First-principles data

Task: estimate the r²SCAN result for Zr substituting for Sc in ScCuGa2 (P4/mmm) (1 in 8).
Answer: substitution energy -0.18 eV

Q: What does PET-MAD-S 1.6 (machine-learned potential) give for Zn replacing As (next to 2 Hf and 4 La) in HfLa4As5 (I4, #79) (1 in every 15 substituted)?
A: The substitution energy is 3.30 eV.

Q: What does r²SCAN+rVV10 give for Hg replacing Ga in GaPt3O8 (R-3m, #166) (1 in every 4 substituted)?
A: The substitution energy is 5.32 eV.

Q: What does PBEsol give for Se replacing As (site 1 of 2) in HfMgAs2 (R3m, #160) (1 in every 32 substituted)?
A: The substitution energy is -0.80 eV.

Task: estimate the PBEsol result for K substituting for Cs in Cs2ThCl6 (Fm-3m) (1 in 8).
Answer: substitution energy 0.48 eV

Task: estimate the SevenNet-0 (machine-learned potential) result for Nb substituting for Ce in ceria (CeO2) (Fm-3m) (1 in 8).
Answer: substitution energy 2.51 eV

Task: estimate the HSE06 result for Co substituting for Os in Li4OsH6 (R-3c) (1 in 4) (remark: doubtful: it includes the strain energy of another functional's geometry).
Answer: substitution energy 1.61 eV

Task: estimate the LDA result for Cd replacing Sb in SnSb2Te4 (R-3m, #166) (1 in every 8 substituted) (remark: doubtful: it includes the strain energy of another functional's geometry).
Answer: substitution energy -0.19 eV

Q: What does PBEsol give for Al replacing Zn in ZnPt4La (Cmmm, #65) (1 in every 6 substituted)?
A: The substitution energy is -1.23 eV.

Q: What does PBEsol give for Te substituting for Cu in chalcopyrite CuAlS2 (I-42d) (1 in 8) (remark: doubtful)?
A: The substitution energy is 3.05 eV.

Task: estimate the r²SCAN result for Pb replacing Si in PdLa2Si3 (P6/mmm, #191) (1 in every 12 substituted).
Answer: substitution energy 1.31 eV

Task: estimate the PET-OMat-S (machine-learned potential) result for Ir substituting for P in Ag3PSe4 (Pmn21) (1 in 4).
Answer: substitution energy 1.30 eV

Q: What does MS0 give for In replacing Sr (10-fold site) in palmierite-type V2Sr3O8 (1 in every 6 substituted) (remark: doubtful: it includes the strain energy of another functional's geometry)?
A: The substitution energy is 5.91 eV.

Task: estimate the LDA result for Ni replacing Zr in ZrB2 (P-3m1, #164) (1 in every 18 substituted) (remark: doubtful: it includes the strain energy of another functional's geometry).
Answer: substitution energy 4.95 eV

Task: estimate the LDA result for Pb substituting for Ti in Ti6Al2O (Fm-3m) (1 in 24) (remark: doubtful: it includes the strain energy of another functional's geometry).
Answer: substitution energy 2.65 eV

Task: estimate the HSE06 result for Se replacing O (site 1 of 3) in LaB3O6 (C2/c, #15) (1 in every 36 substituted).
Answer: substitution energy 5.64 eV